DFT results

| Formula | Case | Theory | Remark | Result |
|---|---|---|---|---|
| amorphous InGaZnO4 (cooled at 270 K/ps) | O atom (neighbours Ga at 1.83 Å (which has 4 O), Ga at 1.86 Å (3 O), Zn at 1.97 Å (4 O); 3.02 Å from the defect) at an O vacancy (charge 0; the missing O was bonded to 1 In, 1 Ga and 1 Zn; nearest metals Zn at 1.3 Å, Ga at 2.0 Å, In at 2.4 Å, Ga at 3.2 Å and Ga at 3.5 Å), 1 eV broadening, energy scale calibrated to ZnO's measured peak | r2SCAN with a full core hole | such values missed their lab check; a learned potential made the glass | E$_{onset}$ (O K-edge, σ = 0.25 Mb) 532.04 eV; O K-edge XAS intensity-weighted average energy (IWAE, 528–548 eV) 538.74 eV; O K-edge XAS peak position (1st of 2 peaks) 535.7 eV; O K-edge NEXAFS peak energy (2nd peak out of 2) 537.5 eV |
| In-Ga-Zn oxide (amorphous, 1:3:2 metal atomic ratio) | O atom (neighbours Ga at 1.84 Å (which has 4 O), Ga at 1.93 Å (5 O), Zn at 2.04 Å (5 O)), sample 1, generated by quenching, no defect introduced, smeared by 1 eV, energy axis anchored to the peak position measured for ZnO | LAK with a full core hole on r2SCAN geometries | such values missed their lab check; a learned potential made the glass | E$_{onset}$ (O K-edge, σ = 0.25 Mb) 531.88 eV; O K-edge XAS intensity-weighted average energy (IWAE, 528–548 eV) 538.80 eV; O K-edge XAS peak position (1st of 5 peaks) 533.6 eV; O K-edge NEXAFS peak energy (2nd peak out of 5) 535.8 eV; O K-edge XAS peak energy E$_{peak}$ (3rd of 5) 537.6 eV; O K-edge XAS peak position (4th of 5 peaks) 539.5 eV |